First-principles data

1. ordered HfGe0.5Si0.5O4 (space group P-4m2), +1% isotropic strain within the (001) plane: LDA calculated VBM–CBM gap 2.5 eV
2. Co2NZr8 (space group C2/m), under uniaxial strain of -2.4% in the [010] direction: PBEsol (remark: doubtful: the average over energy may be far from the value at the Fermi level itself, and can even change the other way) average DOS within approximately ±0.4 eV of the Fermi level 0.922 states/eV per atom
3. BeSeTe3Zn3 (space group Amm2): MACE-MPA-0+D3(BJ) (machine-learned potential) heat of formation -0.4 eV/atom
4. Mn3Sn2 (space group Pnma): r2SCAN magnetic moment 2.1 μB per atom